Simulation summary

RhSi [Pnma], H migration by the interstitial mechanism, at the highest saddle for diffusion in three dimensions, H next to 1 Rh and 1 Si
functional: r2SCAN meta-GGA
nearest H–Rh separation: 1.62 angstrom
nearest H–Si separation: 1.90 angstrom
distance between the H atom and the closest Rh site of the perfect lattice: 1.60 angstrom
jump length λ of the hydrogen atom: 1.74 angstrom

Rh [Fm-3m], interstitial H, most stable site, H next to 6 Rh
functional: r2SCAN meta-GGA
nearest H–Rh separation: 1.94 angstrom
distance between the H atom and the closest Rh site of the perfect lattice: 1.90 angstrom